We ran r²SCAN on a neutral indium vacancy (11-fold site) in BaPt4In6 [P-6m2] (33-atom cell) and found that its mean outward relaxation of the nearest neighbours around the defect is -0.042 Å and its displacement d_max of the most displaced host atom is 0.179 Å.
We ran MS0 on B4PAsSb2 [I-42m] and found that its calculated widest DOS gap near the Fermi level EF is 1.157 eV and its calculated HOMO-LUMO energy gap ΔEHL is 1.157 eV.
When CaAg2SiSe4 [I222] is calculated with GGA-PBEsol, the Voigt–Reuss–Hill shear modulus is 11.12 GPa, the Hill-averaged Young's modulus is 30.80 GPa, the VRH Poisson's ratio is 0.384, the longitudinal sound velocity vl (polycrystalline) is 3.332 km s⁻¹, the aggregate shear-wave velocity VS is 1.445 km s⁻¹ and the θD^el is 170.0 K.
We ran BLYP on the (100) surface of YPdAs2 [P4/nmm] (12.0 Å film) and found that its work function Φ is 3.65 eV.
When a neutral zinc interstitial in SrPd2Zn [C2/m] (36-atom cell) is calculated with r²SCAN, the average DOS within approximately ±0.4 eV of the Fermi level is 0.325 states/eV per atom.
We ran HSE on a phosphorus atom occupying an oxygen lattice site (2-fold site) in wolframite-type indium orthovanadate [P2/c] (6.25% P) and found that its calculated HOMO-LUMO energy gap ΔEHL is 1.809 eV, its net spin magnetisation per cell is 1 μB and its maximum local spin moment is 0.981 μB.
We ran HISS on the (010) surface of Sr2AuN [P21/m] (7.8 Å film) and found that its CBM depth below vacuum is 2.66 eV.
We ran GGA-PBEsol on the (010) surface of V3C [Pnma] (9.8 Å film) and found that its work function Φ is 4.02 eV.
When WCoPt [Imm2] is calculated with GGA-PBEsol, the average DOS within approximately ±0.2 eV of the Fermi level is 0.782 states/eV per atom, the avg. Fermi velocity vF is 3.983 10⁵ m/s, the Voigt–Reuss–Hill shear modulus is 136.3 GPa, the Hill-averaged Young's modulus is 356.6 GPa, the VRH Poisson's ratio is 0.308 and the longitudinal sound velocity vl (polycrystalline) is 5.227 km s⁻¹.
When Rh2Pt3 [I4/mmm] is calculated with GGA-PBEsol, the average DOS within approximately ±0.4 eV of the Fermi level is 1.562 states/eV per atom.
We ran r²SCAN on a neutral lanthanum vacancy in LaRuIn5 [P4/mmm] (28-atom cell, from the pure elements) and found that its formation energy is 3.49 eV.
We ran PET-MAD-S 1.6 (machine-learned potential) on InAlS2(0 1 0) [Ima2] (13.5 Å film) and found that its surface formation energy is 0.43 J m⁻².
When an isolated sheet of Pd5BiSe2 [I4/mmm] (1 layer) is calculated with rVV10, the work function Φ is 4.79 eV.
When neutral silicon on the zinc site (site 3 of 3) in Sr2Zn4GeSi3 [P-4m2] (30-atom cell) is calculated with BEEF-vdW, the average DOS within approximately ±0.4 eV of the Fermi level is 0.210 states/eV per atom.
We ran r²SCAN on a neutral aluminum vacancy (next to 4 P) in Ga2Al2P3As [P3m1] (32-atom cell) and found that its mean outward relaxation of the nearest neighbours around the defect is 0.029 Å and its displacement d_max of the most displaced host atom is 0.048 Å.
We ran EAM (force field) on CuAuAg3 [C2/c] and found that its θD^el is 233.0 K.
We ran GGA-PBEsol on LaRhCuZn [R3m] and found that its θD^el is 239.3 K.
When ScAgSn(10-10) [P63mc] (7.9 Å film) is calculated with HSE (remark: doubtful: it includes the strain energy of another functional's geometry), the surface formation energy is 1.30 J m⁻².
We ran LDA on a tin atom occupying an aluminum lattice site in YSc2AlO6 [R3] (1 in 4) and found that its net spin magnetisation per cell is 1 μB and its maximum local spin moment is 0.587 μB.
We ran HSE on the (110) surface of TiRuPtAl [P4mm] (4.4 Å film) and found that its calculated band-gap energy is 0.00 eV.
We ran PET-OMat-S (machine-learned potential) on Sr2PtIn6(10-10) [P-3m1] (22.8 Å film) and found that its surface formation energy is 0.44 J m⁻².
We ran HSE on a neutral magnesium vacancy (site 3 of 3) in CaMg6Cu6 [C2/m] (26-atom cell) and found that its average DOS within approximately ±0.4 eV of the Fermi level is 0.335 states/eV per atom.
We ran r²SCAN on Ga substituting for Si in petedunnite (CaZnSi2O6) [C2/c] (1 in 8) and found that its lattice parameter a is 9.856 Å, its lattice parameter b is 8.931 Å, its c lattice constant is 5.285 Å, its average of the 4 shortest interatomic distances from the doping site is 1.833 Å and its relative change in volume per atom is 0.826 %.
We ran HSE on Mn15VB16 [P1] and found that its average DOS within approximately ±0.4 eV of the Fermi level is 0.258 states/eV per atom, its spin polarization near the Fermi level is -13.56 % and its maximum local spin moment is 2.996 μB.